Computed values

compound & symmetry & system & theory & remark & result \\
\hline
hexagonal BaCaO2 & P63/mmc, No. 194 & - & N12 & - & mean electron mass 0.73 m_e \\
hexagonal Y2CN2O2 & P63/mmc, No. 194 & +1.5% uniaxial strain along [0001] & r2SCAN meta-GGA & - & volume 14.0 Å³/atom \\
Ta2ZrAsP2 & Amm2 & - & DFT (PBEsol) & - & longitudinal speed of sound in a polycrystal 5.655 km/s; transverse speed of sound in a polycrystal 3.198 km/s; elastic Debye temperature 412.6 K \\
monoclinic Ba2CdB2O6 & C2/m, No. 12 & +3% uniaxial strain along [010], other dimensions held & G0W0+BSE & - & refractive index at 589 nm with excitons 1.869 \\
RbIBr2 & R-3m & - & PET-MAD-S 1.6 (machine-learned potential) & - & volume 38.2 Å³/atom \\
Ti2Ga & Immm & - & rSCAN & - & density of states within about 0.2 eV of the Fermi level 0.607 states/eV per atom; mean Fermi velocity 2.924 10⁵ m/s \\
YPSe4 & P-1 & - & r²SCAN+D3(BJ) & - & energy of formation -1.00 eV/atom \\
FeIr3 & P2/m & - & r²SCAN+rVV10 & - & volume 13.7 Å³/atom \\
tetragonal HfRuNiSi2 & I-4m2, No. 119 & - & DFT (PBEsol) & - & lowest optical phonon at the zone centre (negative if imaginary) 116.0 cm⁻¹ \\
trigonal TiTaNb2C2 & P3m1, No. 156 & - & HSE06 hybrid DFT & doubtful: it includes the strain energy of another functional's geometry & energy of formation -0.70 eV/atom \\
CrRh2 & P63/mmc & - & r2SCAN meta-GGA & - & volume 13.0 Å³/atom \\
PdRh2 & I4/mmm & - & PET-OMat-S (machine-learned potential) & - & volume 14.5 Å³/atom \\
rhombohedral Ti2Os3P2 & R3m, No. 160 & - & r²SCAN-L & - & volume 14.7 Å³/atom \\
orthorhombic Hf3NbC2N2 & Pmm2, No. 25 & - & BEEF-vdW & - & density of states within about 0.2 eV of the Fermi level 0.255 states/eV per atom \\
cubic Mg3La & Fm-3m, No. 225 & - & PET-OMAD-S (machine-learned potential) & - & longitudinal speed of sound in a polycrystal 4.129 km/s; transverse speed of sound in a polycrystal 2.263 km/s; elastic Debye temperature 253.6 K \\
hexagonal Ti2SeO & P-62m, No. 189 & - & DFT (PBEsol) & - & volume 13.4 Å³/atom \\